Simulation summary

According to r2SCAN, NaPt2Au3 (P6/mmm, #191) has a calculated band gap of 0.00 eV.
At the GW (G0W0@r2SCAN) level, Sr3CaSiI4 (C2/m, #12) (start: r²SCAN) shows a calculated band gap of 1.23 eV.
According to HSE06, K2PdI6 (Fm-3m) has a calculated band gap of 0.29 eV.
At the HSE06 level, Rb2TlLu(PO4)2 (P-3m1, #164) shows a calculated band gap of 5.42 eV.